First-principles data

According to GGA-PBEsol, Hf2Zr2C (P4/mmm) (periodic 1/1 multilayer) has a ΔHf of -0.3 eV atom⁻¹. According to BEEF-vdW, Ti2Ta2Ru2Co3Ni3 (R3m) (periodic 1/1 multilayer) (remark: doubtful: it includes the strain energy of another functional's geometry) has a ΔHf of -0.2 eV atom⁻¹. According to RPA@r2SCAN, Ag2AlGaO4 (P-3m1) (periodic 1/1 multilayer) has a ΔHf of -1.8 eV atom⁻¹. According to HSE06 hybrid DFT, CaIrPtSiGe (Pmm2) (1 + 1 superlattice) has a ΔHf of -0.9 eV atom⁻¹. According to r2SCAN meta-GGA, AgFeCl3I (P1) has a ΔHf of -0.8 eV atom⁻¹. According to r2SCAN meta-GGA, Sc4As2BiSb (R-3m) (periodic 2/2 multilayer) has a ΔHf of -1.3 eV atom⁻¹. At the r2SCAN meta-GGA level, Cd4SeTe3 (R3m) (remark: doubtful: it includes the strain energy of another functional's geometry) shows a ΔHf of -0.6 eV atom⁻¹. At the MS-PBEl level, NbRu2Zn (P4/mmm) (remark: doubtful: it includes the strain energy of another functional's geometry) shows a ΔHf of -0.3 eV atom⁻¹. At the AM05 level, L10 VIr (P4/mmm) (remark: doubtful: it includes the strain energy of another functional's geometry) shows a ΔHf of -0.5 eV atom⁻¹. At the GGA-PBEsol level, CaSb2O4 (C2/m) shows a ΔHf of -1.9 eV atom⁻¹. At the GGA-PBEsol level, Ir2SnGe (P-6m2) (periodic 3/3 multilayer) shows a ΔHf of -0.2 eV atom⁻¹. At the HSE06 hybrid DFT level, AlB2-type tungsten diboride (P6/mmm) shows a ΔHf of 0.0 eV atom⁻¹.